According to r2SCAN+U, La2ZnVO6 (P21/c) has an rms vibrational amplitude of V in the a direction at 298 K of 0.062 Å, an rms vibrational amplitude of V in the b direction at 298 K of 0.064 Å, a u_rms of V along c at 298 K of 0.063 Å, an rms vibrational amplitude of O in the a direction at 298 K of 0.084 Å, an rms vibrational amplitude of O in the b direction at 298 K of 0.089 Å and a u_rms of O along c at 298 K of 0.083 Å.
At the r²SCAN level, LaAuSn (P63mc) shows a u_rms of La along c at 298 K of 0.089 Å, a u_rms of La perpendicular to c at 298 K of 0.103 Å, a u_rms of Au along c at 298 K of 0.205 Å, a u_rms of Au perpendicular to c at 298 K of 0.095 Å, a u_rms of Sn along c at 298 K of 0.115 Å and a u_rms of Sn perpendicular to c at 298 K of 0.086 Å.
According to r²SCAN, Y₃(SeO₃)₄F (No. 173) has a u_rms of Y along c at 298 K of 0.078 Å, a u_rms of Y perpendicular to c at 298 K of 0.096 Å, a u_rms of Se along c at 298 K of 0.096 Å, a u_rms of Se perpendicular to c at 298 K of 0.094 Å, a u_rms of O along c at 298 K of 0.113 Å and a u_rms of O perpendicular to c at 298 K of 0.125 Å.
According to r²SCAN, SrSO₃ (No. 11) has an rms vibrational amplitude of O in the a direction at 298 K of 0.101 Å, an rms vibrational amplitude of O in the b direction at 298 K of 0.105 Å and a u_rms of O along c at 298 K of 0.115 Å.
According to r²SCAN, Cs₃AsO₄ (No. 62) has an rms vibrational amplitude of Cs in the a direction at 298 K of 0.148 Å, an rms vibrational amplitude of Cs in the b direction at 298 K of 0.150 Å, a u_rms of Cs along c at 298 K of 0.152 Å, an rms vibrational amplitude of As in the a direction at 298 K of 0.112 Å, an rms vibrational amplitude of As in the b direction at 298 K of 0.110 Å and a u_rms of As along c at 298 K of 0.111 Å.
At the r2SCAN+U level, CaLaNiFeO6 (Pc) shows an rms vibrational amplitude of Ca in the a direction at 298 K of 0.082 Å, an rms vibrational amplitude of Ca in the b direction at 298 K of 0.087 Å, a u_rms of Ca along c at 298 K of 0.084 Å, an rms vibrational amplitude of La in the a direction at 298 K of 0.071 Å, an rms vibrational amplitude of La in the b direction at 298 K of 0.072 Å and a u_rms of La along c at 298 K of 0.071 Å.
According to r²SCAN, AgScO₂ (No. 194) has a u_rms of Ag along c at 298 K of 0.071 Å, a u_rms of Ag perpendicular to c at 298 K of 0.126 Å, a u_rms of Sc along c at 298 K of 0.090 Å, a u_rms of Sc perpendicular to c at 298 K of 0.066 Å, a u_rms of O along c at 298 K of 0.076 Å and a u_rms of O perpendicular to c at 298 K of 0.080 Å.
According to r2SCAN+U, Ni₅(SeO₃)₄Br₂ (No. 2) has an rms vibrational amplitude of Br in the a direction at 298 K of 0.144 Å, an rms vibrational amplitude of Br in the b direction at 298 K of 0.101 Å, a u_rms of Br along c at 298 K of 0.140 Å, an rms vibrational amplitude of O in the a direction at 298 K of 0.085 Å, an rms vibrational amplitude of O in the b direction at 298 K of 0.097 Å and a u_rms of O along c at 298 K of 0.106 Å.
According to r²SCAN, BaPd(SO4)2 (C2/m) has an rms vibrational amplitude of Ba in the a direction at 298 K of 0.143 Å, an rms vibrational amplitude of Ba in the b direction at 298 K of 0.110 Å, a u_rms of Ba along c at 298 K of 0.116 Å, an rms vibrational amplitude of Pd in the a direction at 298 K of 0.128 Å, an rms vibrational amplitude of Pd in the b direction at 298 K of 0.079 Å and a u_rms of Pd along c at 298 K of 0.109 Å.
At the r²SCAN level, Cd2SiO4 (Fddd) shows an rms vibrational amplitude of Cd in the a direction at 298 K of 0.088 Å, an rms vibrational amplitude of Cd in the b direction at 298 K of 0.096 Å, a u_rms of Cd along c at 298 K of 0.075 Å, an rms vibrational amplitude of Si in the a direction at 298 K of 0.069 Å, an rms vibrational amplitude of Si in the b direction at 298 K of 0.073 Å and a u_rms of Si along c at 298 K of 0.071 Å.
At the r²SCAN level, InMoSbO₆ (No. 102) shows a u_rms of In along c at 298 K of 0.055 Å, a u_rms of In perpendicular to c at 298 K of 0.066 Å, a u_rms of Mo along c at 298 K of 0.051 Å, a u_rms of Mo perpendicular to c at 298 K of 0.057 Å, a u_rms of Sb along c at 298 K of 0.050 Å and a u_rms of Sb perpendicular to c at 298 K of 0.056 Å.
At the r²SCAN level, Ta₂S (No. 57) shows an rms vibrational amplitude of Ta in the a direction at 298 K of 0.056 Å, an rms vibrational amplitude of Ta in the b direction at 298 K of 0.061 Å, a u_rms of Ta along c at 298 K of 0.062 Å, an rms vibrational amplitude of S in the a direction at 298 K of 0.065 Å, an rms vibrational amplitude of S in the b direction at 298 K of 0.074 Å and a u_rms of S along c at 298 K of 0.072 Å.
At the r²SCAN level, marcasite-type OsSb₂ shows an rms vibrational amplitude of Os in the a direction at 298 K of 0.054 Å, an rms vibrational amplitude of Os in the b direction at 298 K of 0.053 Å, a u_rms of Os along c at 298 K of 0.055 Å, an rms vibrational amplitude of Sb in the a direction at 298 K of 0.059 Å, an rms vibrational amplitude of Sb in the b direction at 298 K of 0.061 Å and a u_rms of Sb along c at 298 K of 0.063 Å.
According to r²SCAN, Fr₂TcF₆ (No. 164) has a u_rms of Fr along c at 298 K of 0.155 Å, a u_rms of Fr perpendicular to c at 298 K of 0.138 Å, a u_rms of Tc along c at 298 K of 0.132 Å, a u_rms of Tc perpendicular to c at 298 K of 0.116 Å, a u_rms of F along c at 298 K of 0.172 Å and a u_rms of F perpendicular to c at 298 K of 0.157 Å.
According to r²SCAN, MgP6N12H4 (Cmce) has an rms vibrational amplitude of N in the a direction at 298 K of 0.076 Å, an rms vibrational amplitude of N in the b direction at 298 K of 0.070 Å, a u_rms of N along c at 298 K of 0.072 Å, an rms vibrational amplitude of H in the a direction at 298 K of 0.112 Å, an rms vibrational amplitude of H in the b direction at 298 K of 0.206 Å and a u_rms of H along c at 298 K of 0.128 Å.
According to r²SCAN, CuRuF₆ (No. 2) has an rms vibrational amplitude of Cu in the a direction at 298 K of 0.092 Å, an rms vibrational amplitude of Cu in the b direction at 298 K of 0.097 Å, a u_rms of Cu along c at 298 K of 0.087 Å, an rms vibrational amplitude of Ru in the a direction at 298 K of 0.085 Å, an rms vibrational amplitude of Ru in the b direction at 298 K of 0.085 Å and a u_rms of Ru along c at 298 K of 0.081 Å.